Crystal & Symmetry & Method & Remark & Result & measured \\
\hline
tellurium (Te) & R-3m & r²SCAN+rVV10 shifted to the HSE06 gap & - & long-wavelength limit of the optical refractive index n$_{∞}$ 5.75; electronic dielectric constant 33.1; refractive index n (λ = 589 nm) 5.31; birefringence Δn at long wavelengths 0.266; 589 nm birefringence 2.245; direct absorption edge (α = 1 μm⁻¹) 0.77 eV & Te (P3121): refractive index = 4.8 (single crystal, at 10600 nm, light polarisation listed as parallel, [100] acoustic wave), size of the birefringence = 1.45 (single crystal); Te (phase not stated): electronic permittivity = 23 (single crystal, in the basal plane, wavelength 7-20 um) \\
Sr$_{2}$Sb$_{2}$S$_{5}$ & P2$_{1}$/c & HSE06 hybrid DFT & - & computed minimum direct energy gap 2.63 eV; computed band-gap energy (incl. SOC) 2.57 eV; computed minimum direct band gap with spin-orbit coupling 2.60 eV & - \\
Ce$_{4}$AmN$_{5}$ & I4/mmm & r2SCAN meta-GGA & - & mean Bader effective charge Q$_{B}$ of Ce 1.78 e; mean Bader effective charge Q$_{B}$ of Am 1.55 e; mean Bader effective charge Q$_{B}$ of N -1.73 e & - \\
SrNbO$_{3}$ & Cmcm & r2SCAN meta-GGA & - & shear modulus G 80.7 GPa; Young's modulus (Y) 208 GPa; ν 0.29; ρ 5.58 g/cc; bulk modulus −V(∂P/∂V) 163 GPa; universal anisotropy factor A$_{U}$ 0.90 & - \\
MgPd$_{4}$Ga$_{3}$ & R-3m & r2SCAN meta-GGA & - & interband ε$_{2}$ at 3 eV 7.3; interband ε$_{2}$ at 5 eV 7.3 & - \\
Hf$_{3}$NbC$_{2}$N$_{2}$ & R-3m & r2SCAN meta-GGA & - & optical absorption per unit volume of a small spherical particle in water between 400 and 700 nm 37 μm²/μm³; optical absorption per unit volume of a small spherical particle in water between 700 and 1350 nm 2.6 μm²/μm³ & - \\
lead iodate (Pb(IO$_{3}$)$_{2}$) & Pbcn & r²SCAN+rVV10 & - & mean Pb Bader volume 21.2 Å³; mean I Bader volume 15.2 Å³; mean O Bader volume 14.5 Å³ & - \\
PtCuAl$_{4}$ & P4/mmm & r2SCAN meta-GGA & - & mean Pt Bader volume 37.8 Å³; mean Cu Bader volume 28.4 Å³; mean Al Bader volume 8.2 Å³ & - \\
Bi$_{2}$TeSeBr$_{2}$ & P3m1 & HSE06 hybrid DFT & - & computed band gap 1.5 eV & - \\
CsBiUO$_{6}$ & Imma & r2SCAN meta-GGA & - & energy separation between the two highest valence bands 0.09 eV & - \\
CaLaMg$_{2}$Ni & P4/mmm & r2SCAN meta-GGA & metallic, and in good metals electrons carry most of the heat & K/μ 1.71; compressional wave velocity 4.54 km/s; speed of sound (transverse waves) 2.60 km/s; mean acoustic wave velocity 2.89 km/s; Debye temperature (Θ$_{D}$) 286 K; minimum lattice thermal conductivity κ$_{min}$ 0.60 W m⁻¹ K⁻¹ & - \\
SrRh2Sn & P63/mmc & r2SCAN meta-GGA & - & λ$_{dip}$ (reflectance) 520 nm; reflectivity at the dip 41 % & - \\
Sr$_{2}$Ag$_{3}$In & Cm & r2SCAN meta-GGA & - & spectral extent of optical hyperbolicity 0.00 eV; average interband ε₂ between 800 and 2500 nm 43 & - \\
rhombohedral aluminum carbide & R-3m & r²SCAN shifted to the HSE06 gap & - & computed absorption onset energy minus bandgap 1.54 eV; direct absorption edge (α = 10 μm⁻¹) 4.29 eV; optical absorption coefficient for vertical transitions at a wavelength of 589 nm 0.00 per μm; η$_{max}$ of an ideal 0.5 μm thick solar cell (direct transitions only) 1.1 % & - \\
Ca$_{3}$IrN$_{3}$ & Cmcm & r2SCAN meta-GGA & - & average interband ε₂ between 800 and 2500 nm 5.2 & - \\
LaRh$_{2}$Si$_{2}$ & I4/mmm & r2SCAN meta-GGA & - & bare Drude plasma energy 4.10 eV; unscreened plasma energy (minimum over polarisation directions) 3.43 eV; ħω of the lowest plasmon 15.05 eV; solar absorptance of an opaque sample 47 %; daylight transmission at 10 nm thickness 34 %; spectral extent of optical hyperbolicity 0.00 eV & - \\
Pa$_{2}$GeAs$_{3}$ & P-4m2 & r2SCAN meta-GGA & - & V$_{zz}$(Ge) -20.3 ×10²¹ V/m²; EFG asymmetry parameter η at the Ge site 0.00; Ge NQCC (absolute value) 96.3 MHz; highest-frequency Ge NQR line 16.0 MHz & - \\
Y6Zn23C & Fm-3m & r2SCAN meta-GGA & - & mean Bader effective charge Q$_{B}$ of Y 1.63 e; mean Bader effective charge Q$_{B}$ of Zn -0.33 e; mean Bader effective charge Q$_{B}$ of C -2.25 e & - \\
Pt$_{3}$Ag$_{3}$Au & P6$_{3}$/m & r2SCAN meta-GGA & - & intensity reflection coefficient at 450 nm 56 %; intensity reflection coefficient at 550 nm 62 %; intensity reflection coefficient at 633 nm 66 %; intensity reflection coefficient at 650 nm 67 % & - \\
K$_{2}$CdBe$_{2}$S$_{4}$ & C2/m & r2SCAN meta-GGA & - & mean Bader effective charge Q$_{B}$ of K 0.82 e; mean Bader effective charge Q$_{B}$ of Cd 0.99 e; mean Bader effective charge Q$_{B}$ of Be 1.68 e; mean Bader effective charge Q$_{B}$ of S -1.50 e & - \\
TaNiRhIr & Pmmm & r2SCAN meta-GGA & metallic, and in good metals electrons carry most of the heat & κ$_{e}$ (Wiedemann–Franz, 300 K) 35 W m⁻¹ K⁻¹; K/μ 1.91; compressional wave velocity 5.50 km/s; speed of sound (transverse waves) 3.06 km/s; mean acoustic wave velocity 3.40 km/s; Debye temperature (Θ$_{D}$) 422 K; minimum lattice thermal conductivity κ$_{min}$ 1.1 W m⁻¹ K⁻¹ & - \\
FrCaAlF6 & Imma & r2SCAN meta-GGA & - & Al 3p electron count per atom (filled states) 0.5; band center ε_3p − E$_{VBM}$ of occupied Al states -3.17 eV; F 2p electron count per atom (filled states) 5.7; band center ε_2p − E$_{VBM}$ of occupied F states -1.40 eV & - \\
NbPd$_{4}$Al$_{5}$ & P4/mmm & r2SCAN meta-GGA & - & interband ε$_{2}$ at 0.5 eV 78; interband ε$_{2}$ at 0.75 eV 46; interband ε$_{2}$ at 1 eV 28; interband ε$_{2}$ at 1.25 eV 21; interband ε$_{2}$ at 1.5 eV 18; interband ε$_{2}$ at 2 eV 12 & - \\
Zr$_{2}$Cu$_{2}$Ga & P4/mbm & r2SCAN meta-GGA & - & intensity reflection coefficient at 450 nm 53 %; intensity reflection coefficient at 550 nm 58 %; intensity reflection coefficient at 633 nm 56 %; intensity reflection coefficient at 650 nm 56 % & - \\